Calculations on a near-interface interstitial O atom in the Al₂O₃-on-Al₀.₂₅Ga₀.₇₅N(0001) stack (0.9 Å into the amorphous Al2O3 from interface 1, the Ga face, (0001), of Al0.25Ga0.75N against Al2O3, bonded to 3 Al at charge +1, bonded to 3 Al at charge -2) with DFT-HSE06 (remark: one site in one model; the glass itself may hold the carrier; the defect moves or rebonds away from this site; its depth differs with its charge; this method missed its lab check; includes rebonding) yield a vertical level above valence band of Al0.25Ga0.75N (charge +1 to 0) of 2.39 eV, a relaxation energy after the vertical transition (charge +1 to 0) of 1.66 eV and a mass-weighted displacement ΔQ between the charge states (+1/0) of 8.9 amu^½ Å.